First-principles data

Task: estimate the optB88-vdW result for Hf2Ta3Al6 (Cmmm) (remark: doubtful: it includes the strain energy of another functional's geometry).
Answer: E_f -0.20 eV atom⁻¹

Task: estimate the TM result for AgAlTe2 (Pna21) (remark: doubtful: it includes the strain energy of another functional's geometry).
Answer: E_f -0.22 eV atom⁻¹

Q: What does DD-RSH-CAM give for ordered SrSi0.5Ge0.5H6 (R-3m) (under biaxial strain of +2.4% in the (0001) plane, other dimensions fixed)?
A: The calculated energy band gap is 2.49 eV.

Q: What does HSE06+D3 give for C2H6Hg (P21/c)?
A: The cell volume per atom is 11.2 Å³ per atom.

Q: What does PBEsol give for CuIn2Pd (P-6m2)?
A: The D(E) averaged from about 0.2 eV below to about 0.2 eV above E_F is 0.448 states/eV per atom.

Task: estimate the PET-OMat-S (machine-learned potential) result for Cr5Mn (Cmmm).
Answer: VRH shear modulus G 113.3 GPa, Young's modulus E in the Hill approximation 281.4 GPa, Voigt-Reuss-Hill Poisson ratio ν_VRH 0.241, speed of sound (longitudinal, polycrystalline) 6.618 km s⁻¹, transverse sound velocity v_t of the polycrystalline aggregate 3.864 km s⁻¹ and Debye temperature derived from elastic moduli 565.5 K

Q: What does r2SCAN+D3(BJ) give for HfS6TiV (P3m1) (same cell size and shape as HfTiVSe6)?
A: The calculated energy band gap is 0.00 eV.

Task: estimate the PBEsol+DMFT result for CCr2PtW (P4/mmm) (same cell size and shape as WCr2PtN).
Answer: calculated energy band gap 0.00 eV

Task: estimate the PET-MAD-S 1.6 (machine-learned potential) result for Ag8Au (I4/mmm) (under biaxial strain of +1.5% in the (001) plane).
Answer: cell volume per atom 17.6 Å³ per atom

Q: What does PBEsol give for OPbSn3 (Cmcm)?
A: The cell volume per atom is 23.0 Å³ per atom.

Task: estimate the PBEsol result for cubic perovskite BaO3Zr (under biaxial strain of -2% in the (110) plane) (remark: doubtful: two programs disagree under PBEsol).
Answer: static dielectric constant κ 82.7
As measured, unstrained BaO3Zr (cubic perovskite, Pm-3m) has a static permittivity of 43.

Task: estimate the MVS result for δ-AuSn (P63/mmc) (-2% biaxial strain in the (0001) plane).
Answer: calculated energy band gap 0.00 eV
In experiments on unstrained AuSn (B8_1, P63/mmc), the band gap is 0 eV (a metal, no gap).

Q: What does MACE-MPA-0 (machine-learned potential) give for ordered NiSi0.25Ge0.75 (Pm) (under biaxial strain of +3% in the (010) plane, other dimensions fixed)?
A: The strain energy E_s is 20.85 meV per atom and the avg. in-plane stress (+ = tension) is 7.799 GPa.

Q: What does Stillinger-Weber (force field) give for ordered Hg0.8Zn0.2Se0.2Te0.8 (R3m) (+0.5% [0001] uniaxial strain)?
A: The strain energy E_s is 0.123 meV per atom and the tension-positive uniaxial stress is 0.251 GPa.

Task: estimate the B3PW91 result for ordered Si0.125Ge0.875 (P-4m2) (P = 1.5 GPa).
Answer: calculated direct band gap 1.522 eV

Task: estimate the PBEsol result for Cu2GePSc (I4mm).
Answer: E_f -0.50 eV atom⁻¹

Q: What does HSE06@PBE give for W4S3Se5 (Pm) (-0.8% biaxial strain in the (001) plane)?
A: The calculated direct band gap is 1.679 eV.

Q: What does r²SCAN give for SbSe2Sn (P21/m) (under biaxial strain of -1% in the (001) plane)?
A: The longest center-to-vertex distance in the Sn coordination polyhedron is 3.317 Å and the ε_zz (z normal to the (001) plane) is 0.717 %.

Task: estimate the PBEsol result for CsF6Ir (R-3m).
Answer: D(E) averaged from about 0.2 eV below to about 0.2 eV above E_F 0.969 states/eV per atom, spin polarization near the Fermi level -100 % and highest spin magnetic moment among all atomic sites 1.234 Bohr magnetons

Q: What does r2SCAN+rVV10 give for Cl4H2Sn2 (P21/c) (P = 1 GPa) (remark: doubtful)?
A: The average electron effective mass is 1.37 m_e.

Task: estimate the rev-vdW-DF2 result for ordered GeSe0.25Te0.75 (Pmc21) (under biaxial strain of -1.5% in the (001) plane).
Answer: strain energy E_s 5.081 meV per atom and avg. in-plane stress (+ = tension) -2.102 GPa

Task: estimate the PBEsol result for Y6Ag4AlGa (C2/m).
Answer: cell volume per atom 22.9 Å³ per atom

Q: What does HSE06 give for Hf2TiO5 (Cmc21) (at 6 GPa)?
A: The calculated energy band gap is 1.48 eV.

Task: estimate the r²SCAN result for Au7Cu2 (C2/m).
Answer: D(E) averaged from about 0.2 eV below to about 0.2 eV above E_F 0.284 states/eV per atom

Q: What does r2SCAN+D3(BJ) give for CuAu-ordered CuInS2 (P-4m2) (under biaxial strain of -0.8% in the (001) plane)?
A: The strain energy E_s is 0.784 meV per atom and the avg. in-plane stress (+ = tension) is -0.642 GPa.

Task: estimate the r²SCAN result for Ga2MgTi (P4/mmm).
Answer: D(E) averaged from about 0.2 eV below to about 0.2 eV above E_F 0.343 states/eV per atom, Fermi velocity averaged over the Fermi surface 5.688 10⁵ m/s, VRH shear modulus G 67.77 GPa, Young's modulus E in the Hill approximation 163.8 GPa, c11 179.9 GPa and c12 34.47 GPa

Q: What does MEAM (force field) give for CuPt5 (Amm2)?
A: The Debye temperature derived from elastic moduli is 250.5 K.

Task: estimate the rVV10 result for Sb2SrV (R-3m).
Answer: net spin moment 0.37 μB/atom

Q: What does rev-vdW-DF2 give for Se2W (P-6m2) (shear strain of +3.6% between the [11-20] and [1-100] directions) (remark: doubtful)?
A: The average electron effective mass is 0.52 m_e.

Q: What does rev-vdW-DF2 give for At2Sr (P-3m1) (same cell size and shape as CaAt2)?
A: The bulk modulus B is 21 GPa.

Task: estimate the PBEsol result for Fe2Se2Tl (I4/mmm).
Answer: D(E) averaged from about 0.2 eV below to about 0.2 eV above E_F 0.549 states/eV per atom, spin polarization near the Fermi level 15.69 %, highest spin magnetic moment among all atomic sites 2.584 Bohr magnetons and element-resolved orbital moment for the most magnetic element 0.080 Bohr magnetons

Q: What does HSE06 give for ordered Cs0.5Rb0.5MgSb0.75As0.25 (I4mm) (same cell size and shape as Cs2K2Mg4Sb3As)?
A: The average electron effective mass is 0.22 m_e.